bare Ru(0001), reaction Ru(EtCp)2 → C14H17Ru* + H* (by C-H scission; Ru(EtCp)2 = bis(ethylcyclopentadienyl)ruthenium) at a full inhibitor layer of (dimethylamino)dimethyl(3,3,3-trifluoropropyl)silane (bound by SiMe2(C2H4CF3)(NMe2) → SiC7H15NF3* + ½ H2; 1.9 per nm²), less one molecule per cell,, 1.57 nm² cell, gas at 10 Pa / transition-state theory on r2SCAN+rVV10 (remark: not checked against measurements; an unconfirmed saddle; assumes that the H is carried off; with estimated vibrations) / log10(net TOF / s⁻¹) at 150 °C, without competing reactions: 4.2 / log10(net TOF / s⁻¹) at 250 °C, without competing reactions: 4.1 / log10(net TOF / s⁻¹) at 350 °C, without competing reactions: 4.1
amorphous HfO2 with 6.7 OH per nm², reaction OctSH → C8H17S* + H* (by S-H scission; OctSH = 1-octanethiol), 2.39 nm² cell, gas at 10 Pa / transition-state theory on HSE06-D3(BJ)//r2SCAN+rVV10 (remark: r2SCAN+rVV10 missed its lab check on sticking probabilities; one patch of a glass that a learned potential made; the product can fall back, so it assumes a further step that takes 1 s; the product is barely a minimum; with estimated vibrations) / log10(net TOF / s⁻¹) at 150 °C, without competing reactions: -4.5 / log10(net TOF / s⁻¹) at 250 °C, without competing reactions: -3.8 / log10(net TOF / s⁻¹) at 350 °C, without competing reactions: -5.2 / log10(net TOF / s⁻¹) at 450 °C, without competing reactions: -6.7
TiN (100), bare, reaction Mo(CO)6 → Mo(CO)5* + CO* at a full inhibitor layer of benzenethiol (bound by PhSH → C6H5S* + ½ H2; 2.8 per nm²), in-plane cell area 1.78 nm², pressure of the gas 10 Pa / transition-state theory on rev-vdW-DF2//r2SCAN+rVV10 (remark: not checked against measurements; from a constrained structure, not a true saddle; its electronic state is in doubt; the inhibitors move aside, over an unknown barrier; the product can fall back, so it assumes a further step that takes 1 s; with estimated vibrations) / log10(net TOF / s⁻¹) at 150 °C, without competing reactions: -19.3 / log10(net TOF / s⁻¹) at 250 °C, without competing reactions: -18.7 / log10(net TOF / s⁻¹) at 350 °C, without competing reactions: -18.2
clean Cu(111) surface, reaction HfCl4 → HfCl4* (between the inhibitors) at a full inhibitor layer of phenylphosphonic acid (bound by PhPO3H2 → PC6H6O3* + ½ H2; 4.7 per nm²), less one molecule per cell,, in-plane cell area 1.48 nm², pressure of the gas 10 Pa / transition-state theory on r2SCAN+rVV10 (remark: not checked against measurements; from a constrained structure, not a true saddle; the inhibitors move aside, over an unknown barrier; the top may be a constrained point on the way into the layer; with estimated vibrations) / log10(net TOF / s⁻¹) at 150 °C, without competing reactions: 1.6 / log10(net TOF / s⁻¹) at 250 °C, without competing reactions: 1.2 / log10(net TOF / s⁻¹) at 350 °C, without competing reactions: 0.9
bare W(110), reaction [C6H6N]* + HfI4 → I* + [C6H6N]HfI3* at a full inhibitor layer of aniline (bound by aniline → C6H6N* + ½ H2; 2.7 per nm²), 1.48 nm² cell, gas at 10 Pa / transition-state theory on r2SCAN+rVV10 (remark: not checked against measurements; from a constrained structure, not a true saddle; the product can fall back, so it assumes a further step that takes 1 s; the top may be a constrained point on the way into the layer; with estimated vibrations) / log10(net TOF / s⁻¹) at 150 °C, without competing reactions: 4.0 / log10(net TOF / s⁻¹) at 250 °C, without competing reactions: 1.4 / log10(net TOF / s⁻¹) at 350 °C, without competing reactions: -1.1
amorphous SiO₂ with a methylated surface, used as a model of SiOCH, having 2.8 Si-CH₃ and 1.4 OH per square nanometer, reaction O-H* + Si(NCO)4 → O-Si(NCO)3* + HNCO at a full inhibitor layer of (dimethylamino)trimethylsilane (bound by SiMe3(NMe2) + H* → SiC3H9* + C2H7N; 0.7 per nm²), in-plane cell area 1.45 nm², pressure of the gas 10 Pa / transition-state theory on HSE06-D3(BJ)//r2SCAN+rVV10 (remark: not checked against measurements; one patch of a glass that a learned potential made; the slab may have a lower form; with estimated vibrations) / log10(net TOF / s⁻¹) at 150 °C, without competing reactions: -15.2 / log10(net TOF / s⁻¹) at 250 °C, without competing reactions: -12.8 / log10(net TOF / s⁻¹) at 350 °C, without competing reactions: -11.2